DFT results

Task: estimate the r²SCAN+rVV10 result for K₃InI₄ (space group Cmmm).
Answer: Bader volume averaged over K sites 22.8 Å^3, Bader volume averaged over In sites 33.3 Å^3 and Bader volume averaged over I sites 59.9 Å^3

Task: estimate the r²SCAN result for Hf₂TiTaN (space group P4/mmm).
Answer: L* 78, a* value -2, colour coordinate b* 5 and chroma (C*ab) 5

Task: estimate the r²SCAN+rVV10 result for Na₄Y₃NpTe₈ (space group R3̄m).
Answer: magnitude of ms(Np) with SOC 3.68 Bohr magnetons

Q: What does r²SCAN+rVV10 give for Tl₂PuSbSe₄ (space group P2/m)?
A: The 5s-projected electron count per Sb site in the occupied bands is 1.9, the occupied Sb 5s band centre relative to the VBM is -8.32 eV, the 5p-projected electron count per Sb site in the occupied bands is 2.3, the 4p-projected electron count per Se site in the occupied bands is 4.5 and the occupied Se 4p band centre relative to the VBM is -2.60 eV.

Task: estimate the r²SCAN+rVV10 shifted to the HSE06 gap result for C20H10Cl2N2O2 (space group P-1).
Answer: n (λ = 589 nm, E at 29° to a) 1.61, index of refraction at 589 nm for light polarized 20° from the c-axis 2.71 and real part of the refractive index at 589 nm with the electric field 37° off the b axis 3.05

Q: What does r²SCAN+rVV10 shifted to the HSE06 gap give for KTlMgBr₄ (space group P2₁/m)?
A: The E_onset (direct absorption, α = 1/μm) is 5.14 eV, the calculated E_onset − Eg is 0.17 eV, the E_onset (direct absorption, α = 10/μm) is 5.35 eV, the absorption coefficient at 589 nm from direct transitions is 0.00 per μm and the ideal solar conversion efficiency of a 0.5 micron thick PV cell without phonon-assisted absorption is 0.0 %.

Q: What does r²SCAN give for CrPaO₅ (space group C2)?
A: The ΔHf is -2.7 eV per atom.

Q: What does r²SCAN give for SrCu₂Al₂ (space group P4/nmm)?
A: The imaginary part of the interband dielectric function at 3 eV is 4.8 and the imaginary part of the interband dielectric function at 5 eV is 5.0.

Task: estimate the r²SCAN result for HfCoNiPt (space group Pmmm).
Answer: Hf 5d PDOS at EF (states/eV/Hf atom) 0.074, Co 3d PDOS at EF (states/eV/Co atom) 0.59, Ni 3d PDOS at EF (states/eV/Ni atom) 0.32 and Pt 5d PDOS at EF (states/eV/Pt atom) 0.15

Q: What does r²SCAN give for ZrCu₄ (space group I4/m)?
A: The minimum Cu–Cu interatomic distance is 2.42 Å and the closest Zr–Cu contact distance is 2.71 Å.

Q: What does r²SCAN give for Ba₄Cr₂TaS₉ (space group P321)?
A: The magnetic moment is 0.3 Bohr magnetons per atom.

Q: What does r²SCAN give for RbGa₃ (space group I4̄m2)?
A: The Bader volume averaged over Rb sites is 26.9 Å^3 and the Bader volume averaged over Ga sites is 24.0 Å^3.

Q: What does r²SCAN shifted to the HSE06 gap give for BaGaSnH (space group P3m1)?
A: The long-wavelength index of refraction is 3.77, the ε∞ is 14.2, the real refractive index (589 nm) is 4.65, the double refraction at long wavelengths is 0.845, the double refraction for 589 nm light is 0.751 and the E_onset (direct absorption, α = 1/μm) is 0.85 eV.

Q: What does r²SCAN+rVV10 give for C14H18N2O5Zn (space group C2/c)?
A: The C11 is 85.3 GPa, the C12 is 28.9 GPa, the C13 is 28.1 GPa, the C22 is 46.5 GPa, the C23 is 16.1 GPa and the C33 is 50.5 GPa.

Task: estimate the r²SCAN result for NbCo₂Zn (space group P4/mmm).
Answer: Co NQCC (absolute value) 39.8 MHz, max. NQR freq. (Co) 8.33 MHz, main component Vzz of the EFG tensor at Zn -3.30 ×10²¹ V/m², (Vxx − Vyy)/Vzz at the Zn site 0.33, Zn NQCC (absolute value) 9.73 MHz and max. NQR freq. (Zn) 2.86 MHz

Task: estimate the r²SCAN result for Ba₂Ag₆ZnSn (space group R3̄m).
Answer: bare plasma frequency ωpl 3.17 eV, square root of the mean-square Fermi velocity 5.55 ×10⁵ m/s, ρλ 28.7 ×10⁻¹⁶ Ω m², minimum unscreened plasma frequency 3.08 eV, ωp,max 3.35 eV and resistivity–mean free path product along the best axis 27.2 ×10⁻¹⁶ Ω m²

Q: What does r²SCAN give for Cs₂U₃OsO₁₂ (space group R3̄m)?
A: The Bader volume averaged over Cs sites is 40.5 Å^3, the Bader volume averaged over U sites is 14.7 Å^3, the Bader volume averaged over Os sites is 10.6 Å^3 and the Bader volume averaged over O sites is 15.9 Å^3.

Q: What does r²SCAN give for Fe₃Al₅ (space group P4/mmm)?
A: The incompressibility is 125 GPa.

Task: estimate the HSE06 result for TlMnInCl₄ (space group P2₁/m).
Answer: calculated minimum direct band gap 3.91 eV and calculated energy gap including spin-orbit interaction 3.50 eV

Task: estimate the r²SCAN result for Zr6PdC4 (space group Cmcm).
Answer: imaginary part of the interband dielectric function at 3 eV 12 and imaginary part of the interband dielectric function at 5 eV 9.4

Q: What does r²SCAN give for V₂CrCo (space group P4/mmm) (remark: metallic, and in good metals electrons carry most of the heat)?
A: The bulk-to-shear modulus ratio is 1.80, the longitudinal speed of sound is 6.43 km/s, the sound velocity vT (shear mode) is 3.63 km/s, the average elastic wave velocity vm is 4.04 km/s, the θ_Debye is 523 K and the minimum lattice thermal conductivity κ_min is 1.4 W/m-K.

Q: What does r²SCAN give for MnFe₆Ga (space group P6̄m2)?
A: The L* is 82, the a* value is -1, the colour coordinate b* is 1 and the chroma (C*ab) is 1.

Q: What does r²SCAN give for YRu3Si7 (space group R-3c)?
A: The σ_abs/V for a small spherical nanoparticle in water at λ = 400–700 nm is 8.9 μm²/μm³ and the σ_abs/V for a small spherical nanoparticle in water at λ = 700–1350 nm is 7.4 μm²/μm³.

Task: estimate the r²SCAN result for PdAu2F8 (space group P21/c).
Answer: C44 23.3 GPa, C55 8.0 GPa, C66 16.3 GPa, C15 -3.8 GPa, C25 -10.9 GPa and C35 -5.7 GPa